First-principles data

Within Boltzmann equation in r²SCAN+U, orthorhombic TiGeO4 (Cmmm, #65) (temperature: 300) is found to have a mean phonon thermal conductivity κph at 300 K calculated using r2SCAN with a Hubbard U correction of 22.3 W/m-K, a κ_lat along the lowest-conductivity axis (T = 300 K, BTE, r²SCAN+U) of 15.80 W/m-K, a κL,max/κL,min at 300 K from the r²SCAN+U phonon BTE of 2.03, a mean relative phonon linewidth at 300 K (BTE, r2SCAN+U) of 1.99 % and a relative contribution of phonon coherences to the lattice thermal conductivity at 300 K (BTE, r2SCAN+U) of 2.07 %. trigonal Mg17CoO18 (P-3m1, #164) (temperature: 300) was studied in Boltzmann equation in r²SCAN+U (remark: without scattering by spins), where its mean phonon thermal conductivity κph at 300 K calculated using r2SCAN with a Hubbard U correction equals 28.7 W/m-K. Within Boltzmann equation in r²SCAN+U, monoclinic SrPbCu4O4 (P21/c, #14) (temperature: 300) is found to have a mean phonon thermal conductivity κph at 300 K calculated using r2SCAN with a Hubbard U correction of 1.16 W/m-K, a κ_lat along the lowest-conductivity axis (T = 300 K, BTE, r²SCAN+U) of 0.96 W/m-K, a κL,max/κL,min at 300 K from the r²SCAN+U phonon BTE of 1.44, a mean relative phonon linewidth at 300 K (BTE, r2SCAN+U) of 3.71 % and a relative contribution of phonon coherences to the lattice thermal conductivity at 300 K (BTE, r2SCAN+U) of 29.58 %. Within Boltzmann equation in r²SCAN+U, tetragonal PtTiO4 (I41md, #109) (temperature: 300) is found to have a mean phonon thermal conductivity κph at 300 K calculated using r2SCAN with a Hubbard U correction of 18.2 W/m-K, a κ_lat along the lowest-conductivity axis (T = 300 K, BTE, r²SCAN+U) of 16.75 W/m-K, a κL,max/κL,min at 300 K from the r²SCAN+U phonon BTE of 1.26, a mean relative phonon linewidth at 300 K (BTE, r2SCAN+U) of 1.27 % and a relative contribution of phonon coherences to the lattice thermal conductivity at 300 K (BTE, r2SCAN+U) of 2.60 %. Within Boltzmann equation in r²SCAN+U, tetragonal Mg2MnF6 (P42/mnm, #136) (temperature: 300) (remark: without scattering by spins) is found to have a mean phonon thermal conductivity κph at 300 K calculated using r2SCAN with a Hubbard U correction of 9.00 W/m-K, a κ_lat along the lowest-conductivity axis (T = 300 K, BTE, r²SCAN+U) of 8.43 W/m-K and a κL,max/κL,min at 300 K from the r²SCAN+U phonon BTE of 1.20. orthorhombic SrCuPt2O6 (Cmmm, #65) (temperature: 300) was studied in Boltzmann equation in r²SCAN+U (remark: without scattering by spins), where its mean phonon thermal conductivity κph at 300 K calculated using r2SCAN with a Hubbard U correction equals 34.5 W/m-K, its κ_lat along the lowest-conductivity axis (T = 300 K, BTE, r²SCAN+U) equals 23.10 W/m-K and its κL,max/κL,min at 300 K from the r²SCAN+U phonon BTE equals 2.20. Within Boltzmann equation in r²SCAN+U, orthorhombic MnVSiO4 (Imma, #74) (temperature: 300) (remark: without scattering by spins) is found to have a mean phonon thermal conductivity κph at 300 K calculated using r2SCAN with a Hubbard U correction of 14.6 W/m-K, a κ_lat along the lowest-conductivity axis (T = 300 K, BTE, r²SCAN+U) of 12.90 W/m-K and a κL,max/κL,min at 300 K from the r²SCAN+U phonon BTE of 1.22. Within Boltzmann equation in r²SCAN+U, rhombohedral NiPd(BO3)2 (R-3, #148) (temperature: 300) (remark: without scattering by spins) is found to have a mean phonon thermal conductivity κph at 300 K calculated using r2SCAN with a Hubbard U correction of 28.7 W/m-K, a κ_lat along the lowest-conductivity axis (T = 300 K, BTE, r²SCAN+U) of 20.72 W/m-K and a κL,max/κL,min at 300 K from the r²SCAN+U phonon BTE of 1.58. Within Boltzmann equation in r²SCAN+U, monoclinic Co3Mn5O9 (P21, #4) (temperature: 300) (remark: without scattering by spins) is found to have a mean phonon thermal conductivity κph at 300 K calculated using r2SCAN with a Hubbard U correction of 2.59 W/m-K, a κ_lat along the lowest-conductivity axis (T = 300 K, BTE, r²SCAN+U) of 2.16 W/m-K and a κL,max/κL,min at 300 K from the r²SCAN+U phonon BTE of 1.50. monoclinic PbBiMnO4 (P21/c, #14) (temperature: 300) was studied in Boltzmann equation in r²SCAN+U (remark: without scattering by spins), where its mean phonon thermal conductivity κph at 300 K calculated using r2SCAN with a Hubbard U correction equals 1.10 W/m-K, its κ_lat along the lowest-conductivity axis (T = 300 K, BTE, r²SCAN+U) equals 0.81 W/m-K and its κL,max/κL,min at 300 K from the r²SCAN+U phonon BTE equals 1.98. Within Boltzmann equation in r²SCAN+U, Y4Ni3HfO14 (R-3m) (temperature: 300) is found to have a mean phonon thermal conductivity κph at 300 K calculated using r2SCAN with a Hubbard U correction of 4.26 W/m-K, a κ_lat along the lowest-conductivity axis (T = 300 K, BTE, r²SCAN+U) of 4.06 W/m-K, a κL,max/κL,min at 300 K from the r²SCAN+U phonon BTE of 1.07, a r2SCAN+U average phonon linewidth-to-frequency ratio at 300 K of 2.9 % and a relative contribution of phonon coherences to the lattice thermal conductivity at 300 K (BTE, r2SCAN+U) of 12.32 %. Within Boltzmann equation in r²SCAN+U, monoclinic potassium tetratitanate (K2Ti4O9) (C2/m, #12) (temperature: 300) is found to have a mean phonon thermal conductivity κph at 300 K calculated using r2SCAN with a Hubbard U correction of 2.45 W/m-K, a κ_lat along the lowest-conductivity axis (T = 300 K, BTE, r²SCAN+U) of 1.14 W/m-K, a κL,max/κL,min at 300 K from the r²SCAN+U phonon BTE of 3.52, a mean relative phonon linewidth at 300 K (BTE, r2SCAN+U) of 2.80 % and a relative contribution of phonon coherences to the lattice thermal conductivity at 300 K (BTE, r2SCAN+U) of 24.00 %. tetragonal K2ZnV2O7 (P-421m, #113) (temperature: 300) was studied in Boltzmann equation in r²SCAN+U, where its mean phonon thermal conductivity κph at 300 K calculated using r2SCAN with a Hubbard U correction equals 1.00 W/m-K, its κ_lat along the lowest-conductivity axis (T = 300 K, BTE, r²SCAN+U) equals 0.64 W/m-K, its κL,max/κL,min at 300 K from the r²SCAN+U phonon BTE equals 1.83, its mean relative phonon linewidth at 300 K (BTE, r2SCAN+U) equals 5.88 % and its relative contribution of phonon coherences to the lattice thermal conductivity at 300 K (BTE, r2SCAN+U) equals 38.64 %. Within Boltzmann equation in r²SCAN+U, orthorhombic TlYNi2O7 (Imma, #74) (temperature: 300) is found to have a mean phonon thermal conductivity κph at 300 K calculated using r2SCAN with a Hubbard U correction of 4.21 W/m-K, a κ_lat along the lowest-conductivity axis (T = 300 K, BTE, r²SCAN+U) of 3.78 W/m-K, a κL,max/κL,min at 300 K from the r²SCAN+U phonon BTE of 1.27, a r2SCAN+U average phonon linewidth-to-frequency ratio at 300 K of 1.9 % and a relative contribution of phonon coherences to the lattice thermal conductivity at 300 K (BTE, r2SCAN+U) of 13.11 %. monoclinic iron(IV) fluoride (FeF4) (C2/c, #15) (temperature: 300) was studied in Boltzmann equation in r²SCAN+U (remark: without scattering by spins), where its mean phonon thermal conductivity κph at 300 K calculated using r2SCAN with a Hubbard U correction equals 1.59 W/m-K, its κ_lat along the lowest-conductivity axis (T = 300 K, BTE, r²SCAN+U) equals 0.88 W/m-K and its κL,max/κL,min at 300 K from the r²SCAN+U phonon BTE equals 2.37. Within Boltzmann equation in r²SCAN+U, WMo2O6 (P-31m) (temperature: 300) (remark: without scattering by spins) is found to have a mean phonon thermal conductivity κph at 300 K calculated using r2SCAN with a Hubbard U correction of 34.6 W/m-K, a κ_lat along the lowest-conductivity axis (T = 300 K, BTE, r²SCAN+U) of 31.04 W/m-K and a κL,max/κL,min at 300 K from the r²SCAN+U phonon BTE of 1.34. Within Boltzmann equation in r²SCAN+U, 2H-copper aluminum dioxide (temperature: 300) is found to have a mean phonon thermal conductivity κph at 300 K calculated using r2SCAN with a Hubbard U correction of 62.6 W/m-K, a κ_lat along the lowest-conductivity axis (T = 300 K, BTE, r²SCAN+U) of 54.97 W/m-K, a κL,max/κL,min at 300 K from the r²SCAN+U phonon BTE of 1.41, a mean relative phonon linewidth at 300 K (BTE, r2SCAN+U) of 1.29 % and a relative contribution of phonon coherences to the lattice thermal conductivity at 300 K (BTE, r2SCAN+U) of 0.41 %. In the lab, CuAlO2 (delafossite, R-3m) shows a thermal conductivity of 3.5 W/(m K) (298 K). triclinic SrPb3Cu8O8 (P-1, #2) (temperature: 300) was studied in Boltzmann equation in r²SCAN+U, where its mean phonon thermal conductivity κph at 300 K calculated using r2SCAN with a Hubbard U correction equals 1.42 W/m-K, its κ_lat along the lowest-conductivity axis (T = 300 K, BTE, r²SCAN+U) equals 1.22 W/m-K, its κL,max/κL,min at 300 K from the r²SCAN+U phonon BTE equals 1.42, its mean relative phonon linewidth at 300 K (BTE, r2SCAN+U) equals 2.98 % and its relative contribution of phonon coherences to the lattice thermal conductivity at 300 K (BTE, r2SCAN+U) equals 22.53 %. Nd3Ni2TaO9 (P21/c) was studied in Boltzmann equation in r²SCAN+U (remark: without scattering by spins), where its mean phonon thermal conductivity κph at 300 K calculated using r2SCAN with a Hubbard U correction equals 3.11 W/m-K. rhombohedral MoBO3 (R-3c, #167) (temperature: 300) was studied in Boltzmann equation in r²SCAN+U (remark: without scattering by spins), where its mean phonon thermal conductivity κph at 300 K calculated using r2SCAN with a Hubbard U correction equals 37.6 W/m-K, its κ_lat along the lowest-conductivity axis (T = 300 K, BTE, r²SCAN+U) equals 34.41 W/m-K and its κL,max/κL,min at 300 K from the r²SCAN+U phonon BTE equals 1.14. PbCuGe2O6 (P21/c) (temperature: 300) was studied in Boltzmann equation in r²SCAN+U (remark: without scattering by spins), where its mean phonon thermal conductivity κph at 300 K calculated using r2SCAN with a Hubbard U correction equals 1.88 W/m-K, its κ_lat along the lowest-conductivity axis (T = 300 K, BTE, r²SCAN+U) equals 1.42 W/m-K and its κL,max/κL,min at 300 K from the r²SCAN+U phonon BTE equals 1.69. Within Boltzmann equation in r²SCAN+U, tetragonal MgMnVF6 (P42nm, #102) (temperature: 300) (remark: without scattering by spins) is found to have a mean phonon thermal conductivity κph at 300 K calculated using r2SCAN with a Hubbard U correction of 7.80 W/m-K, a κ_lat along the lowest-conductivity axis (T = 300 K, BTE, r²SCAN+U) of 7.27 W/m-K and a κL,max/κL,min at 300 K from the r²SCAN+U phonon BTE of 1.20. trigonal CuBe2AlO4 (P-3m1, #164) (temperature: 300) was studied in Boltzmann equation in r²SCAN+U, where its mean phonon thermal conductivity κph at 300 K calculated using r2SCAN with a Hubbard U correction equals 87.0 W/m-K, its κ_lat along the lowest-conductivity axis (T = 300 K, BTE, r²SCAN+U) equals 55.22 W/m-K, its κL,max/κL,min at 300 K from the r²SCAN+U phonon BTE equals 1.86, its mean relative phonon linewidth at 300 K (BTE, r2SCAN+U) equals 0.58 % and its relative contribution of phonon coherences to the lattice thermal conductivity at 300 K (BTE, r2SCAN+U) equals 0.34 %. tetragonal Cu2ZnO3 (I-4m2, #119) (temperature: 300) was studied in Boltzmann equation in r²SCAN+U (remark: without scattering by spins), where its mean phonon thermal conductivity κph at 300 K calculated using r2SCAN with a Hubbard U correction equals 27.8 W/m-K, its κ_lat along the lowest-conductivity axis (T = 300 K, BTE, r²SCAN+U) equals 8.60 W/m-K and its κL,max/κL,min at 300 K from the r²SCAN+U phonon BTE equals 4.34.